Computed values

solid Gd(bipy)(hfac)3, ordered model of a disordered molecular solid, space group P-1, 4 formula units in the primitive cell, assumed isostructural with the terbium analog; rev-vdW-DF2; average gadolinium–oxygen bond length: 2.368 Å; average gadolinium–nitrogen bond length: 2.529 Å; shortest F···H contact between neighbouring molecules: 2.38 Å; shortest F···C contact between neighbouring molecules: 3.01 Å; shortest N···C contact between neighbouring molecules: 3.25 Å; shortest Gd···F contact between neighbouring molecules: 4.25 Å